Simulation summary

Task: estimate the scalar-relativistic ωB97M-V result for the isolated neutral Ne–Hg diatomic system (head-on approach along the lowest potential curve found, at the stated c.m. energy) (remark: not checked against measurements).
Answer: closest-approach distance at 1 eV 2.184 Å, closest-approach distance at 3 eV 1.879 Å, closest-approach distance at 10 eV 1.560 Å, closest-approach distance at 30 eV 1.291 Å, closest-approach distance at 100 eV 1.005 Å and closest-approach distance at 300 eV 0.759 Å

Q: What does scalar-relativistic ωB97M-V give for an isolated pair of neutral Sb and Pt atoms (lowest electronic state found, head-on collision, by centre-of-mass energy) (remark: not checked against measurements; lacks spin-orbit coupling, which matters here)?
A: The closest-approach distance at 1 eV is 1.920 Å, the closest-approach distance at 3 eV is 1.854 Å, the closest-approach distance at 10 eV is 1.711 Å, the closest-approach distance at 30 eV is 1.520 Å and the closest-approach distance at 100 eV is 1.265 Å.

Q: What does scalar-relativistic ωB97M-V give for the isolated neutral S–Os diatomic system (head-on approach along the lowest potential curve found, at the stated c.m. energy) (remark: not checked against measurements)?
A: The closest-approach distance at 300 eV is 0.820 Å, the closest-approach distance at 1000 eV is 0.586 Å and the closest-approach distance at 3000 eV is 0.4139 Å.

Task: estimate the scalar-relativistic PBE0 result for an isolated pair of neutral Rh and Tl atoms (lowest electronic state found, head-on collision, by centre-of-mass energy) (remark: not checked against measurements; lacks spin-orbit coupling, which matters here).
Answer: closest-approach distance at 1 eV 2.028 Å, closest-approach distance at 3 eV 1.929 Å, closest-approach distance at 10 eV 1.745 Å, closest-approach distance at 30 eV 1.527 Å and closest-approach distance at 100 eV 1.253 Å

Q: What does scalar-relativistic r2SCAN give for the isolated neutral Ar–Zn diatomic system (head-on approach along the lowest potential curve found, at the stated c.m. energy) (remark: not checked against measurements)?
A: The closest-approach distance at 1000 eV is 0.507 Å and the closest-approach distance at 3000 eV is 0.3369 Å.

Task: estimate the scalar-relativistic MP2 result for the isolated neutral Mn–La diatomic system (head-on approach along the lowest potential curve found, at the stated c.m. energy) (remark: not checked against measurements; far from CCSD(T), as second order isn't enough).
Answer: closest-approach distance at 1 eV 1.527 Å, closest-approach distance at 3 eV 1.504 Å, closest-approach distance at 10 eV 1.424 Å and closest-approach distance at 30 eV 1.279 Å

Task: estimate the scalar-relativistic r2SCAN result for an isolated pair of neutral C and Ba atoms (lowest electronic state found, head-on collision, by centre-of-mass energy) (remark: not checked against measurements).
Answer: closest-approach distance at 1 eV 1.578 Å, closest-approach distance at 3 eV 1.498 Å, closest-approach distance at 10 eV 1.340 Å, closest-approach distance at 30 eV 1.145 Å, closest-approach distance at 100 eV 0.898 Å and closest-approach distance at 300 eV 0.657 Å

Task: estimate the scalar-relativistic LDA result for the isolated neutral Mg–Mo diatomic system (head-on approach along the lowest potential curve found, at the stated c.m. energy) (remark: not checked against measurements).
Answer: closest-approach distance at 1 eV 2.111 Å, closest-approach distance at 3 eV 1.889 Å, closest-approach distance at 10 eV 1.567 Å, closest-approach distance at 30 eV 1.276 Å, closest-approach distance at 100 eV 0.985 Å and closest-approach distance at 300 eV 0.721 Å

Q: What does scalar-relativistic Hartree-Fock give for the isolated neutral Cr–In diatomic system (head-on approach along the lowest potential curve found, at the stated c.m. energy) (remark: not checked against measurements)?
A: The closest-approach distance at 1 eV is 2.298 Å, the closest-approach distance at 3 eV is 2.045 Å, the closest-approach distance at 10 eV is 1.725 Å, the closest-approach distance at 30 eV is 1.427 Å, the closest-approach distance at 100 eV is 1.117 Å and the closest-approach distance at 300 eV is 0.842 Å.

Task: estimate the scalar-relativistic MP2 result for the isolated neutral C–Zr diatomic system (head-on approach along the lowest potential curve found, at the stated c.m. energy) (remark: not checked against measurements).
Answer: closest-approach distance at 1 eV 1.314 Å, closest-approach distance at 3 eV 1.272 Å, closest-approach distance at 10 eV 1.172 Å, closest-approach distance at 30 eV 1.024 Å, closest-approach distance at 300 eV 0.604 Å and closest-approach distance at 1000 eV 0.3971 Å

Q: What does scalar-relativistic LDA give for an isolated pair of neutral Ti and Cd atoms (lowest electronic state found, head-on collision, by centre-of-mass energy) (remark: not checked against measurements)?
A: The closest-approach distance at 1000 eV is 0.601 Å and the closest-approach distance at 3000 eV is 0.4146 Å.

Q: What does scalar-relativistic LDA give for the isolated neutral Ne–Te diatomic system (head-on approach along the lowest potential curve found, at the stated c.m. energy) (remark: not checked against measurements)?
A: The closest-approach distance at 1000 eV is 0.501 Å and the closest-approach distance at 3000 eV is 0.3327 Å.

Task: estimate the scalar-relativistic r2SCAN result for the isolated neutral Sn–Ir diatomic system (head-on approach along the lowest potential curve found, at the stated c.m. energy) (remark: not checked against measurements).
Answer: closest-approach distance at 1000 eV 0.752 Å and closest-approach distance at 3000 eV 0.555 Å

Task: estimate the scalar-relativistic Hartree-Fock result for the isolated neutral Cu–Br diatomic system (head-on approach along the lowest potential curve found, at the stated c.m. energy) (remark: not checked against measurements).
Answer: closest-approach distance at 1 eV 1.746 Å, closest-approach distance at 3 eV 1.654 Å, closest-approach distance at 10 eV 1.476 Å, closest-approach distance at 30 eV 1.258 Å, closest-approach distance at 100 eV 1.004 Å and closest-approach distance at 300 eV 0.798 Å

Q: What does scalar-relativistic Hartree-Fock give for the isolated neutral Mo–Cd diatomic system (head-on approach along the lowest potential curve found, at the stated c.m. energy) (remark: not checked against measurements)?
A: The closest-approach distance at 1000 eV is 0.698 Å and the closest-approach distance at 3000 eV is 0.4952 Å.

Task: estimate the scalar-relativistic MP2 result for an isolated pair of neutral Rh and Cs atoms (lowest electronic state found, head-on collision, by centre-of-mass energy) (remark: not checked against measurements).
Answer: closest-approach distance at 30 eV 1.460 Å, closest-approach distance at 100 eV 1.214 Å, closest-approach distance at 1000 eV 0.721 Å and closest-approach distance at 3000 eV 0.521 Å